We ran r2SCAN meta-GGA on a Si vacancy with added H near the interface of HfO2/SiO2 on Si(001) (3.0 Å into the Si from interface 1, the upper (001) face of Si against SiO2) (remark: one site in one model; shallow levels aren't counted) and found that its thermodynamically stable charge state with the Fermi level at the Si valence band maximum is 1 e and its q at E<sub>F</sub> = E<sub>CBM</sub> of Si is -1 e.
When Mn on Ga's site next to interstitial Li in wurtzite GaN [P63mc] (charge +1, spin 2, about C1 symmetry, nucleus: Ga with 4 N at 1.93 to 1.96 Å, 3.01 Å from the atom with the most spin) is calculated with HSE06 hybrid DFT (remark: the isotropic part lacks core polarization), the principal value of A(⁶⁹Ga) closest to zero is 12.7 MHz, the ⁶⁹Ga A-tensor eigenvalue of intermediate magnitude is 13.5 MHz and the largest-magnitude principal value of the ⁶⁹Ga hyperfine tensor is 16.3 MHz.
When an ordered monolayer of the alcohol C12H26O (R-OH → RO* + ½ H2, R = dodecyl) on pristine (100) facet of Cu (3.94 molecules per nm², 1 per cell) is calculated with optB88-vdW on rev-vdW-DF2 geometries (remark: not checked against measurements; noisy by about 0.05 eV), the work function of the bare surface is 4.84 eV.
When the reaction Al(C2H5)(acac)* → Al(C2H5)* + acac* on Al-terminated Ni2Al3(10-11) (acac: acetylacetonate) is calculated with harmonic transition-state theory on rev-vdW-DF2 (remark: this method missed its lab check on barriers), the lg(k<sub>fwd</sub>/s⁻¹) at 200 °C is -0.2, the lg(k<sub>fwd</sub>/s⁻¹) at 300 °C is 2.2, the lg(k<sub>fwd</sub>/s⁻¹) at 400 °C is 3.8 and the log10 of the reverse rate constant in s⁻¹ at 300 °C, per site at unit coverages is 3.7.
We ran r2SCAN ΔSCF on HSE06 geometries on an O atom (bonded to 1 H at 0.97 Å, 1 Ga at 1.91 Å and 1 Zn at 1.92 Å; bonded to the added H; 1.5 Å into the amorphous InGa3Zn2O8 from the interface) at Al on Ga's site with added H (charge +1; 1.4 Å into the amorphous InGa3Zn2O8 from the interface) in a stack of amorphous HfO2 on amorphous InGa3Zn2O8 (remark: atoms' shifts narrowly missed their lab check; one small model of the interface) and found that its core-level shift (CLS) of O 1s from its mean binding energy inside the pristine (defect-free) amorphous InGa<sub>3</sub>Zn<sub>2</sub>O<sub>8</sub> is 1.17 eV.
When one impact of a neutral 5 eV Cl atom on a-SiO<sub>2</sub> surface at a free OH coverage of 1.4 per nm² (incident along the normal, on a line that passes 0.34 Å from O 0.6 Å below the top and 1.46 Å from Si 1.2 Å below the top, slab at 0 K, at the moment of the greatest force on the projectile) is calculated with r2SCAN molecular dynamics (remark: one trajectory, not a mean; a learned potential made the glass), the instantaneous force on the projectile is 8.0 eV/Å, the distance between the projectile and the nearest O atom is 1.82 angstrom and the instantaneous penetration depth of the projectile from the topmost host atom (negative above it) is -0.96 angstrom.
We ran r2SCAN-D4//ωB97X-D3(BJ) on the reactant complex of the gas-phase ligand exchange Mo((CH3)3CN)2(N(CH3)2)2 + BH3 → MoH((CH3)3CN)2(N(CH3)2) + BH2N(CH3)2 (singlet) (remark: not checked against measurements) and found that its enthalpy at 298 K with respect to the infinitely separated reactants is -175.1 kJ mol⁻¹.
When outward H diffusion at the (100) surface of ferromagnetic Ni (1.8 H atoms/nm², from its most stable site 2.15 to 4.3 Å deep to that up to 2.15 Å deep, no tunneling) is calculated with rev-vdW-DF2 + harmonic transition-state theory (remark: this method missed its lab check), the log10 k (k in s⁻¹) at 200 °C is 7.6, the log10 k (k in s⁻¹) at 300 °C is 8.5 and the log10 k (k in s⁻¹) at 400 °C is 9.2.
When the abstraction RuH<sub>2</sub>(PF<sub>3</sub>)<sub>4</sub>(g) + CH<sub>3</sub>(g) → RuH(PF<sub>3</sub>)<sub>4</sub>(g) + CH<sub>4</sub>(g) is calculated with transition-state theory with Eckart tunneling on PBE0-D3(BJ)//ωB97X-D3(BJ) (remark: not checked against measurements; overstated, as the saddle lies below the reactants), the log10 of the high-pressure-limit rate constant (cm³ molecule⁻¹ s⁻¹) at 100 °C is -12.1, the log10 of the high-pressure-limit rate constant (cm³ molecule⁻¹ s⁻¹) at 200 °C is -12.3, the log10 of the high-pressure-limit rate constant (cm³ molecule⁻¹ s⁻¹) at 300 °C is -12.3 and the log10 of the high-pressure-limit rate constant (cm³ molecule⁻¹ s⁻¹) at 400 °C is -12.3.
When one triplet O2 molecule in HfAl<sub>2</sub>O<sub>5</sub> in the amorphous state is calculated with r2SCAN+rVV10 (remark: not checked against measurements; a learned potential made the glass; the search can miss sites where the gas takes an electron or reacts; for the intact gas, which may also react with the glass; in some cells the gas is partly an ion, which semilocal DFT favours, or the barrier is only a lower bound for its path, or a lower path may be missing, or some of the gas's spin passes to the glass, or one of the path's saddles is unconfirmed, so the barrier may be too low, or what the saddle joins is unconfirmed, or the top is approximate, as no saddle converged, or another electronic state may be lower), the gas permeation barrier, taken as the maximum insertion energy along the easiest path through the glass with respect to the free gas (median of 5 supercells) is 3.46 eV, the permeation barrier height ΔE‡ + ΔZPE (highest point of the easiest path through the glass minus the free gas, median of 5 cells) is 3.51 eV, the median migration energy E<sub>m</sub> of 5 model cells (deepest site to the peak of the lowest-barrier path across the glass) is 2.84 eV and the migration energy E<sub>m</sub> including zero-point energy (highest point of the easiest path across the glass, relative to the most stable site, 5-cell median) is 2.85 eV.
We ran r2SCAN on HSE06 geometries on Mg on B's site next to O on N's site in h-BN [P63/mmc] (at the measured lattice, charge +1, spin 1/2, about Cs symmetry, nucleus: B with 3 N at 1.43 to 1.47 Å, 1.43 Å from the atom with the most spin, mean of 2 alike) (remark: in a test radical the isotropic part was over 25% off the all-electron value) and found that its isotropic ¹¹B hyperfine coupling constant is -4.92 MHz and its ¹¹B anisotropic hyperfine constant b (A∥ = a + 2b) is 4.34 MHz.
When OH adsorbed on fluorinated anatase TiO2(001), with 4.7 terminal F per nm² (coverage 0.78 per nm², intact) is calculated with r2SCAN+rVV10 (remark: the real surface's reconstruction is left out), the net charge of the adsorbed species by Bader partitioning is -0.44 e, the vacuum energy level shift on adsorption is -0.19 eV and the size of the Hirshfeld-partitioned spin moment on the adsorbed species is 0.00 Bohr magnetons.
When monolayer Al<sub>2</sub>Se<sub>3</sub> in the α-In<sub>2</sub>Se<sub>3</sub> structure (uniform polarization reversal at fixed lattice) is calculated with HSE06 on r2SCAN+rVV10 geometries (remark: not checked against measurements; not at this method's own saddle), the ferroelectric switching barrier is 139.08 meV per 5-atom cell.
When the reaction H2O2* → 2 OH* on Ir(111) precovered with 1.9 (MeCp) per nm² (1.61 nm² cell) is calculated with optB88-vdW//rev-vdW-DF2 (remark: not checked against measurements), the reaction energy for separately adsorbed reactants and products is -2.55 eV.
When an amorphous ternary oxide containing gallium and zinc in a mole ratio of 1 to 1 (defect-free) is calculated with r2SCAN ΔSCF (remark: such values missed their lab check; a learned potential made the glass), the change in the mean O 1s − Zn 2p binding-energy difference relative to crystalline ZnO, highest of 8 quenched samples is 0.03 eV and the spread (1 SD) of the change in the mean O 1s − Zn 2p core-level binding energy separation among 8 quenched structures is 0.1 eV.
When Sc on Hf's site in HfSiO4 [I41/amd] (charge 0, spin 1/2, about C1 symmetry, nucleus: Sc with 8 O at 2.08 to 2.71 Å, part of the defect, 2.71 Å from the atom with the most spin) is calculated with HSE06 hybrid DFT (remark: transition-metal guests' couplings missed their lab check; a lower, rearranged state exists), the Fermi contact hyperfine coupling of ⁴⁵Sc is -8.97 MHz and the b(⁴⁵Sc) (where A<sub>∥</sub> = a + 2b) is 1.05 MHz.